Computed values

reaction Si3H8* → SiH3SiHSiH3* + H* on Si-terminated tetragonal MoSi2(112) precovered with 3.6 (Cp) per nm², supercell area of 1.65 nm² | harmonic transition-state theory on r2SCAN+rVV10//rev-vdW-DF2 (remark: the same calculation in rev-vdW-DF2 missed its lab check on clean surfaces' barriers; the layer rearranges into a higher form than its reference, and a lower one may exist; the barrier may be too high, as the path starts above the reactants' lowest state; the search may have missed a lower arrangement of the layer) | base-10 logarithm of the per-site reverse rate constant in s⁻¹ at 300 °C and unit coverages 4.1
t-KNbO3(001) (space group P4mm) between Ru-terminated RuAl(001) electrodes in short circuit, 16 cation planes thick, ending in NbO2 below and KO above, CsCl-type RuAl strained to fit the film, abrupt single-domain model, polarized away from the top interface | r2SCAN+rVV10 (remark: not checked against measurements; the electrode is strained by up to 5.8%; carriers spilled into the film in r2SCAN+rVV10, so barriers and fields reflect a pinned band edge, not the interface) | normalized out-of-plane polarization P/P_bulk in the middle of the film 85 %
tungsten disilicide (WSi2) (space group No. 139), iridium diffusion via vacancies, W-site substitutional–vacancy pair, vacancy also on the W site | optB86b-vdW on r2SCAN geometries (remark: not checked against measurements; an upper bound; activation energies built on it missed their lab check) | in-plane migration barrier, (001) plane 6.27 eV | upper bound on the migration barrier for three-dimensional diffusion 8.40 eV | peak energy of the highest impurity–vacancy exchange step, measured from the most strongly bound impurity–vacancy pair 3.93 eV
β-gallia (space group No. 12), gallium-magnesium pair (Ga_{i}–Mg_{Ga}), charge 0, on the Ga site with 6 O at 1.94 to 2.08 Å, atom: Mg with 6 O at 1.90 to 2.24 Å and 1 Ga at 2.56 Å, part of the defect | PBEsol ΔSCF on r2SCAN geometries (remark: such values missed their lab check, which had only other elements; the frozen core may make Mg's shifts 10 to 20% too large) | ΔE_B(Mg 2p) relative to Mg_Ga (q = -1) 1.05 eV
cleavage of CH3O* into HCHO* + H* on a D0₂₃ ZrAl3(110) slab terminated by Al | harmonic transition-state theory on optB88-vdW//rev-vdW-DF2 (remark: the same calculation in rev-vdW-DF2 missed its lab check on barriers) | log10(k_f/s⁻¹) at 200 °C -7.1 | log10(k_f/s⁻¹) at 300 °C -3.7 | log10(k_f/s⁻¹) at 400 °C -1.2 | base-10 logarithm of the per-site reverse rate constant in s⁻¹ at 300 °C and unit coverages 2.4
α-cristobalite SiO2(101) with 4.9 single silanols per nm², reaction O-H* + SiH3(NEt2) → O-SiH3* + HNEt2 (first ligand exchange), 1.63 nm² cell | rev-vdW-DF2//r2SCAN+rVV10 (remark: not checked against measurements) | pre-reaction adsorption energy (negative = energetically favorable) -0.81 eV | reaction energy from separated reactants to separated products -0.57 eV | energy of the separated products relative to the separated reactants for the best site identified -0.66 eV | energy change on going from infinitely separated reactants to surface-bound products, before any desorb -1.28 eV | volatile by-product desorption energy 0.70 eV
near-interfacial V_O defect with one N atom added, a-Al2O3 on a-InGaZnO4, depth in a-InGaZnO4 = 6.6 Å, relative to interface 2 | r²SCAN (remark: one site in one model; includes a wider rearrangement of the stack; not checked against measurements) | binding energy of N relative to a free N atom (positive if bound), charge state 0 before and after binding 3.36 eV
zirconium disilicide (ZrSi2) (space group No. 63), one added atom of indium, Si-site kick-out, with the displaced Si kept in the cell | r²SCAN | q_Bader(In) -0.14 e | local magnetic moment on In 0 Bohr magnetons | V_rel 23.3 Å^3 | shortest In-Si interatomic distance 2.62 Å | shortest In-Zr interatomic distance 2.89 Å
reactant complex of the gas-phase reaction Ru(C2H5)Cp(CO)2 + Si(O)(OSiH3)2 → Ru(OSi(OSiH3)2(CH2CH3))Cp(CO)2, singlet; second reactant: a molecular model of a silanone, which is an Si=O; surface modeled: silica | ωB97X-D3(BJ) | entropy relative to the separated reactants at 298 K and 1 bar -181.2 J/(mol K) | O···Si separation in the additional bonding contact between the reactants 2.03 Å | O-Si MBO (additional reactant–reactant bond) 0.41 | net charge of the first reactant fragment from Hirshfeld population analysis 0.27 e
gas-phase ion-pair formation e⁻ + Y(NMe2)3 → Y(NMe2)2⁺ + NMe2⁻ + e⁻ | PBE0-D3(BJ)//ωB97X-D3(BJ) (remark: not checked against measurements) | E_th (thermochemical, 0 K) 8.12 eV
amorphous In-Ga-Zn oxide (In:Ga:Zn = 1:4:1), Zn atom (neighbours O at 2.00, 2.01 and 2.06 Å; H at 1.64 Å; nearest metal Ga at 2.74 Å; 1.64 Å from the defect) at interstitial H (charge -1; as H on metal; nearest metals Zn at 1.6 Å, Ga at 1.8 Å, Ga at 2.4 Å, Ga at 2.8 Å and Ga at 2.9 Å) | r²SCAN (remark: such values missed their lab check; a learned potential made the glass; usually not the lowest form at this charge; includes a lasting rearrangement of the glass; the sign means little, as η is near 1) | ⁶⁷Zn quadrupolar coupling constant C_Q 23.5 MHz | asymmetry η_Q of the quadrupole coupling tensor 1
amorphous Ta3N5, one He atom | PBE0-D3(BJ) on r2SCAN+rVV10 geometries (remark: not checked against measurements; a learned potential made the glass; in some cells counted from a lower form of the glass) | solution energy at the most stable site (relative to the free gas, negative if bound, median of 5 cells) 0.19 eV
a-GaZnO (Ga:Zn = 1:1), Zn atom (bonded to 4 O; 3.52 Å from the defect) at interstitial H (charge +1; as a hydroxyl; nearest metals Ga at 2.4 Å, Zn at 2.4 Å, Ga at 3.0 Å, Zn at 3.1 Å and Zn at 3.5 Å) | r²SCAN (remark: not checked against measurements; a learned potential made the glass; without the cell's charged background, about 0.2 eV higher per unit of positive charge; with the core hole its sign may differ) | Zn 1s binding energy shift in the initial-state approximation, relative to the Zn mean in the pristine film 0.11 eV | initial-state ΔBE(Zn 1s) vs. the same atom without the defect 0.08 eV
antipolar orthorhombic (Pbca) ZrO2 with S on 6.25% of the anion sites, fully relaxed Zr32O60S4 supercell | HSE06 on r2SCAN+rVV10 geometries (remark: not checked against measurements) | calculated bandgap energy (counting any defect levels) 3.57 eV
gas-phase reaction CuCp(CNMe) → CuCp + CNMe, CNMe: methyl isocyanide | ωB97M-V//PBE0-D3(BJ) (remark: this method missed its lab check; unsure, as CCSD(T) disagrees) | ΔG (700 K, 1 bar) 88 kJ mol⁻¹
an O vacancy with added F near the interface of amorphous La2O3 on amorphous SiO2, 1.8 Å into the amorphous La2O3 from interface 1 | HSE06 (remark: one site in one model) | net magnetic moment (spin only) in charge state +1 0.00 Bohr magnetons | distance from the F atom to its nearest bonded neighbor, La, in the +1 charge state 2.363 Å | IAO charge of the F atom, charge state +1 -0.50 e
antipolar Pbca phase of Hf0.5Zr0.5O2 with Y substituted on 12.5% of the cation sites and 3.12% of the O sites vacant for charge compensation, coherent with the (111) plane of the polar phase at +2% biaxial strain, in its own most stable orientation, one SQS supercell (Hf14Zr14Y4O62) | r2SCAN+rVV10 (remark: not checked against measurements; the polar phase is strongly distorted) | ΔE relative to the polar Pca2_1 film -8.8 meV per formula unit
In-Ga-Zn oxide (amorphous, 3:1:1 metal atomic ratio), mean spectrum of 8 random O atoms, pristine, quenched model 8, 1 eV broadening, energies calibrated against the measured ZnO peak | LAK with a full core hole on r2SCAN geometries (remark: such values missed their lab check; a learned potential made the glass) | E_onset (O K-edge, σ = 0.25 Mb) 531.63 eV | center of gravity of the O K-edge absorption from 528 to 548 eV 538.37 eV | O K-edge absorption peak energy (single peak) 534.0 eV
gaseous BMeF, name: fluoro(methyl)boron | binary-encounter-Bethe (BEB) theory on G0W0 levels//ωB97X-D3(BJ) (remark: not checked against measurements) | total ionisation cross section σ_ion for 70 eV electrons 5.98 Å² | total ionisation cross section σ_ion for 100 eV electrons 5.97 Å² | total ionisation cross section σ_ion for 200 eV electrons 4.92 Å² | total ionisation cross section σ_ion for 500 eV electrons 3.00 Å² | total ionisation cross section σ_ion for 1000 eV electrons 1.85 Å²
the reaction Ru(dmpd)2* → Ru(CH3C(CH2)CHC(CH2)CH2)(dmpd)* + H* on Ru(10-15) precovered with 5.9 CO per nm², 1.69 nm² cell, dmpd: 2,4-dimethylpentadienyl | RPBE//rev-vdW-DF2 (remark: the reactant is unbound in this method, so this means little) | E_a from the adsorbed reactant 0.44 eV
hexagonal lanthanum(III) oxide, cobalt at the lanthanum position (Co_{La}) | DD-RSH-CAM (remark: this method missed its lab check on levels) | luminescence band width at 300 K for capture of an electron by the defect with charge 0 0.82 eV
Co-doped layered hexagonal ZnO (16.7% of cation sites, layers held flat), zero external stress, random alloy modelled by one Zn40Co8O48 SQS | GGA-PBEsol (remark: not checked against measurements; a structure has almost no gap, so the k-mesh may be too coarse) | energy above the wurtzite phase 126.0 meV per formula unit
NH2/NH-terminated β-Si3N4(10-10) (4.5/4.5 per nm²) after swapping 1.5 NH2 per nm² for Cl, reaction NH2(surface) + HCl(g) → Cl(surface) + NH3(g), 1.32 nm² supercell | HSE06//r2SCAN+rVV10 (remark: not checked against measurements) | mean ΔE_rxn from zero up to this coverage -0.30 eV | coverage-averaged reaction energy, 0.8 nm⁻² → this coverage -0.24 eV
the first intermediate in the aqueous cleavage of the Si-Ge bond of Si(OH)3-Ge(GeH3)3 (a cluster model of SiGe) by F⁻, 3 further explicit waters, etchant at 1 mol/L, associative path; at this point: adduct | ωB97M-V/SMD//B3LYP-D4 | WBI of the Si–Ge bond to the leaving group 0.64 | IAO charge on the central Si atom 1.71 e | IAO partial charge of the leaving germanium atom -0.30 e | Si-F Wiberg bond order (new bond) 0.47
bare TiN(100), ordered monolayer of the alcohol C4H10O (R-OH → RO* + ½ H2, R = butyl), 3.74 molecules per nm², 1 per cell | optB88-vdW on rev-vdW-DF2 geometries (remark: this kind of calculation missed its lab check; such changes were mostly too negative; noisy by about 0.05 eV) | work function shift relative to the uncoated surface 0.05 eV
In-Ga-Zn oxide (amorphous, 2:1:1 metal atomic ratio), interstitial H (charge +1) | r²SCAN (remark: not checked against measurements; a learned potential made the glass; without the cell's charged background, about 0.2 eV higher per unit of positive charge; with the core hole its sign may differ; some sites aren't minima in HSE06; some sites include a lasting rearrangement of the glass) | initial-state ΔE_B(O 1s) (mean for non-hydroxyl O within 4 Å of the defect, referenced to the same atoms in the defect-free cell, averaged over 33 sites) 0.08 eV | lowest of 33 per-site averages of the initial-state O 1s XPS binding energy shift for non-hydroxyl oxygen within 4 Å of the defect, with respect to the same atoms in its absence -0.16 eV | highest of 33 per-site averages of the initial-state O 1s XPS binding energy shift for non-hydroxyl oxygen within 4 Å of the defect, with respect to the same atoms in its absence 0.19 eV
a-InZnO (In:Zn = 1:2), O atom (bonded to 1 In and 3 Zn at 1.95 to 2.26 Å), non-defective cell, melt-quench realization 7 | r2SCAN with semicore states (remark: such values missed their lab check; a learned potential made the glass; the sign means little, as η is near 1) | ¹⁷O quadrupole coupling C_Q (eQV_zz/h) -2.70 MHz
[Ag(C3H2O4)(OH)]²⁻(aq), linear, singlet, ligand bound by 1 carboxyl O; ligand, in any protonation state: malonate | B3LYP-D4/C-PCM with no outer waters | O–H distance for the bond involving the most positive hydrogen atom 0.969 Å | zero-point energy 168.9 kJ mol⁻¹ | coordination number of Ag 2
In-Ga-Zn oxide (amorphous, 5:1:6 metal atomic ratio), Zn atom (bonded to 4 O; 3.72 Å from the defect) at an O vacancy (charge 0; the missing O was bonded to 2 In and 2 Zn; nearest metals In at 1.6 Å, In at 1.9 Å, Zn at 2.3 Å, Zn at 2.7 Å and Zn at 2.9 Å) | r²SCAN (remark: such values missed their lab check; a learned potential made the glass) | ⁶⁷Zn quadrupolar coupling constant C_Q -18.9 MHz | asymmetry η_Q of the quadrupole coupling tensor 0.65
RuO on Al/Ru-terminated RuAl(110) | rev-vdW-DF2 (remark: this method missed its lab check; some starts fell apart, so it may be short-lived) | formation energy, ΔE_form, using solid Ru, H2O gas and H2 gas as references 1.30 eV
monoclinic HfO2 (space group P21/c), Os on Hf's site, charge 0, spin 1, about C1 symmetry, nucleus: Hf with 7 O at 2.04 to 2.29 Å, 3.35 Å from the atom with the most spin, mean of 2 alike | DD-PBE0 on HSE06 geometries | atomic spin population (Voronoi partitioning) 0.002 electrons
a-InZnO (In:Zn = 5:1), O atom (neighbours In at 2.06 Å (which has 5 O), Zn at 2.10 Å (4 O), Zn at 2.15 Å (5 O), In at 2.29 Å (5 O); 2.8 Å from the defect) at an O vacancy (charge +2; the missing O was bonded to 2 In and 1 Zn; nearest metals Zn at 2.3 Å, In at 2.5 Å, In at 2.9 Å, Zn at 3.2 Å and In at 3.2 Å), spectrum broadened by 1 eV, photon energies calibrated using the experimental ZnO peak | LAK with a full core hole on r2SCAN geometries (remark: such values missed their lab check; a learned potential made the glass) | E_onset (O K-edge, σ = 0.25 Mb) 531.10 eV | center of gravity of the O K-edge absorption from 528 to 548 eV 538.27 eV | position of the 1st of 3 absorption peaks at the O K edge 532.9 eV | hν at the 2nd of 3 O K-edge absorption maxima 540.1 eV | energy of the 3rd of 3 peaks in the O K-edge XAS spectrum 545.5 eV